With DD-PBE0 on HSE06 geometries, we obtain for a La atom occupying an Al lattice site adjacent to a vacancy on the O sublattice in α-Al2O3 (R-3c) (charge +1, spin 1/2, about C1 symmetry, nucleus: O with 4 Al at 1.87 to 1.98 Å, 3.3 Å from the atom with the most spin) an isotropic part of the ¹⁷O hyperfine tensor of -39.5 MHz, an electron–nuclear dipolar coupling constant T for ¹⁷O (A∥ = A_iso + 2T) of -6.39 MHz, a ¹⁷O quadrupolar coupling constant CQ of 2.13 MHz and a Voronoi spin population of the atom of 0.058 electrons.
Calculations on an Al atom occupying an Y lattice site adjacent to an Al atom occupying an Y lattice site in bixbyite Y2O3 (charge -1, spin 1/2, on the Y site with 6 O at a mean 2.28 Å and the Y site with 6 O at a mean 2.28 Å, about C1 symmetry, nucleus: O with 4 Y at 2.23 to 2.35 Å, 4.47 Å from the atom with the most spin) with DFT-HSE06 yield an isotropic part of the ¹⁷O hyperfine tensor of -15.3 MHz, an electron–nuclear dipolar coupling constant T for ¹⁷O (A∥ = A_iso + 2T) of -3.59 MHz, a ¹⁷O quadrupolar coupling constant CQ of -1.05 MHz, an EFG asymmetry parameter η of 0.89, a Voronoi spin population of the atom of 0.066 electrons and a Ns↑ − Ns↓ in the atom's PAW sphere of 0.002 electrons.
With DFT-HSE06, we obtain for a F atom occupying an O lattice site adjacent to a La atom occupying a Zr lattice site in ordered Hf0.5Zr0.5O2 (Pc) (polar orthorhombic phase, Hf and Zr in alternate (001) planes, charge +1, spin 1/2, on the O site with 2 Hf and 1 Zr at a mean 2.11 Å, about C1 symmetry, nucleus: O with 1 O at 2.07 Å, 1 Hf at 2.09 Å, 1 Zr at 2.12 Å and 1 La at 2.32 Å, with the most spin) (remark: a lower, rearranged state exists) an isotropic part of the ¹⁷O hyperfine tensor of -61.2 MHz, an electron–nuclear dipolar coupling constant T for ¹⁷O (A∥ = A_iso + 2T) of -86.3 MHz, a ¹⁷O quadrupolar coupling constant CQ of -8.99 MHz, an EFG asymmetry parameter η of 0.39, a Voronoi spin population of the atom of 0.524 electrons and a Ns↑ − Ns↓ in the atom's PAW sphere of 0.011 electrons.
With DD-PBE0 on HSE06 geometries, we obtain for Fe on Ga's site next to Li on Ga's site in beta-Ga2O3 (C2/m) (charge -2, spin 5/2, on the Ga site with 6 O at a mean 2.00 Å and the Ga site with 6 O at a mean 2.00 Å, about C1 symmetry, nucleus: O with 2 Ga at 1.82 to 1.92 Å and 1 Fe at 2.03 Å, 2.03 Å from the atom with the most spin) an isotropic part of the ¹⁷O hyperfine tensor of -12.5 MHz, an electron–nuclear dipolar coupling constant T for ¹⁷O (A∥ = A_iso + 2T) of -2.40 MHz, a ¹⁷O quadrupolar coupling constant CQ of 4.49 MHz and a Voronoi spin population of the atom of 0.095 electrons.
With r2SCAN on HSE06 geometries, we obtain for a S atom occupying an O lattice site in monoclinic ZrO2 (P2_1/c) (charge +1, spin 1/2, on the O site with 3 Zr at a mean 2.09 Å, about C1 symmetry, nucleus: O with 3 Zr at 2.07 to 2.25 Å and 1 S at 2.34 Å, 2.34 Å from the atom with the most spin) (remark: this charge is never the stable one; in a test radical the isotropic part was over 25% off the all-electron value) an isotropic part of the ¹⁷O hyperfine tensor of -65.0 MHz and an electron–nuclear dipolar coupling constant T for ¹⁷O (A∥ = A_iso + 2T) of -44.4 MHz.
With r2SCAN on HSE06 geometries, we obtain for N on P's site next to O on P's site in zinc-blende GaP (F-43m) (charge 0, spin 1/2, about Cs symmetry, nucleus: O with 3 Ga at 1.98 to 2.00 Å, part of the defect, 3.08 Å from the atom with the most spin) (remark: in a test radical the isotropic part was over 25% off the all-electron value) an isotropic part of the ¹⁷O hyperfine tensor of -93.3 MHz and an electron–nuclear dipolar coupling constant T for ¹⁷O (A∥ = A_iso + 2T) of -6.11 MHz.
Calculations on a F atom occupying an O lattice site adjacent to a Mg atom occupying a Ti lattice site in rutile (TiO2) (charge 0, spin 1/2, about C1 symmetry, nucleus: O with 3 Ti at 1.92 to 2.05 Å, 2.77 Å from the atom with the most spin, mean of 2 alike) with DFT-HSE06 (remark: this charge is never the stable one) yield an isotropic part of the ¹⁷O hyperfine tensor of -3.07 MHz, an electron–nuclear dipolar coupling constant T for ¹⁷O (A∥ = A_iso + 2T) of -3.19 MHz, a ¹⁷O quadrupolar coupling constant CQ of 1.71 MHz, an EFG asymmetry parameter η of 0.73, a Voronoi spin population of the atom of 0.016 electrons and a p-projected spin magnetization within the atom's PAW sphere of 0.015 electrons.
Calculations on F on O's site next to N on O's site in HfSiO4 (I41/amd) (charge +1, spin 1/2, about Cs symmetry, nucleus: O with 1 Si at 1.62 Å and 2 Hf at 2.12 to 2.27 Å, 2.85 Å from the atom with the most spin, mean of 2 alike) with DFT-HSE06 yield an isotropic part of the ¹⁷O hyperfine tensor of -1.96 MHz, an electron–nuclear dipolar coupling constant T for ¹⁷O (A∥ = A_iso + 2T) of -2.41 MHz, a ¹⁷O quadrupolar coupling constant CQ of -2.86 MHz, an EFG asymmetry parameter η of 0.88, a Voronoi spin population of the atom of 0.012 electrons and a p-projected spin magnetization within the atom's PAW sphere of 0.010 electrons.
With DD-PBE0 on HSE06 geometries, we obtain for an Al atom occupying a Hf lattice site adjacent to an Al atom occupying a Hf lattice site in ferroelectric orthorhombic HfO2 (charge -1, spin 1/2, about C1 symmetry, nucleus: O with 1 Al at 1.86 Å and 1 Hf at 2.20 Å, with the most spin) (remark: this charge is never the stable one; the electron may be partly the host's own) an isotropic part of the ¹⁷O hyperfine tensor of -44.5 MHz, an electron–nuclear dipolar coupling constant T for ¹⁷O (A∥ = A_iso + 2T) of -111 MHz, a ¹⁷O quadrupolar coupling constant CQ of -11.7 MHz and a Voronoi spin population of the atom of 0.713 electrons.
With PBEsol on HSE06 geometries, we obtain for an Al atom occupying a La lattice site adjacent to a F atom occupying an O lattice site in hexagonal La2O3 (charge 0, spin 1/2, on the O site with 6 La at a mean 2.73 Å, about C1 symmetry, nucleus: O with 4 La at 2.33 to 2.39 Å, 2.39 Å from the atom with the most spin) (remark: the cell is far too small for this state) an isotropic part of the ¹⁷O hyperfine tensor of -0.03 MHz, an electron–nuclear dipolar coupling constant T for ¹⁷O (A∥ = A_iso + 2T) of -2.99 MHz, a ¹⁷O quadrupolar coupling constant CQ of 0.74 MHz and a Voronoi spin population of the atom of 0.063 electrons.
Calculations on an As atom occupying a Ge lattice site in rutile GeO2 (P4_2/mnm) (charge 0, spin 1/2, about D2h symmetry, nucleus: O with 2 Ge at 1.87 to 1.91 Å and 1 As at 1.93 Å, 1.93 Å from the atom with the most spin, mean of 4 alike) with PBEsol on HSE06 geometries (remark: this charge is never the stable one) yield an isotropic part of the ¹⁷O hyperfine tensor of -91.8 MHz, an electron–nuclear dipolar coupling constant T for ¹⁷O (A∥ = A_iso + 2T) of -12.0 MHz, a ¹⁷O quadrupolar coupling constant CQ of 8.15 MHz and a Voronoi spin population of the atom of 0.080 electrons.
With PBEsol on HSE06 geometries, we obtain for a F atom occupying an O lattice site adjacent to a Ti atom occupying a Mg lattice site in MgO (Fm-3m) (charge 0, spin 3/2, about Cs symmetry, nucleus: O with 5 Mg at 2.00 to 2.11 Å and 1 Ti at 2.22 Å, 2.22 Å from the atom with the most spin, mean of 2 alike) an isotropic part of the ¹⁷O hyperfine tensor of -7.87 MHz, an electron–nuclear dipolar coupling constant T for ¹⁷O (A∥ = A_iso + 2T) of 1.52 MHz, a ¹⁷O quadrupolar coupling constant CQ of -0.48 MHz and a Voronoi spin population of the atom of 0.078 electrons.